Formula	Symmetry	Functional	Result
gold scandium oxide Au3ScO6	P-1	r²SCAN + spin-orbit coupling	valence spin splitting 0.00 meV; valence spin splitting coefficient α 0.00 eV Å; conduction spin splitting 0.00 meV; conduction spin splitting coefficient α 0.00 eV Å
Y4SbPTe2	P2/m	r²SCAN+rVV10	absorption of a small sphere in water (400 to 700 nm) 12 μm²/μm³; absorption of a small sphere in water (700 to 1350 nm) 14 μm²/μm³
K2MgP2S6	P2_1/c	r²SCAN+rVV10	formation energy -1.04 eV/atom
V-Co-Ni-Zn compound VCoNiZn	P4mm	DFT-r2SCAN	interband ε2 (3 eV) 26; interband ε2 (5 eV) 8.3